{"formula": "Ba2HfSe4", "sg": "I4/mmm, #139", "xc": "PBEsol", "bulk modulus [GPa]": 53}
{"formula": "Cs2Sr2PAs", "sg": "P4mm, #99", "case": "point defect Si_{As}, dopant: Si, 12.5%", "xc": "HSE06", "lattice constant a [Å]": 5.451, "lattice constant c [Å]": 8.191, "mean distance from the doped site to its 4 nearest neighbours [Å]": 3.202, "change in volume per atom [%]": 0.477}
{"formula": "HfSn3S4Se4", "sg": "Cm, #8", "case": "two-dimensional (2D) nanosheet, thickness 1 layer", "xc": "rVV10", "remark": "doubtful", "ionization energy [eV]": 6.35}
{"formula": "U2Pt2In", "sg": "P42/mnm, #136", "case": "(100) surface plane, film 11.1 angstroms in thickness", "xc": "r2SCAN", "density of states within about 0.2 eV of the Fermi level [states/eV per atom]": 1.096, "spin polarisation near the Fermi level [%]": 29.10, "largest spin moment on one atom [μB]": 2.673}
{"formula": "Pb2Sn4S3Se3", "sg": "P2/m, #10", "case": "(110) surface plane, film 3.6 angstroms in thickness", "xc": "LDA", "remark": "doubtful: it includes the strain energy of another functional's geometry", "surface energy [J/m2]": 0.56}
{"formula": "La6Sn2NO", "sg": "Fm-3m, #225", "case": "point defect Ga_{Sn}, 1 in every 8 substituted", "xc": "HSE06", "density of states within about 0.4 eV of the Fermi level [states/eV per atom]": 0.562}
{"formula": "AlBiS2", "sg": "C2/m", "case": "Pb substituting for Al, 1 in 8", "xc": "r2SCAN+SOC", "remark": "doubtful", "substitution energy [eV]": 3.59}
{"formula": "InAlS3", "sg": "Cmc21, #36", "case": "two-dimensional (2D) nanosheet, layer count 3", "xc": "HSE06+D3", "electron affinity [eV]": 4.31}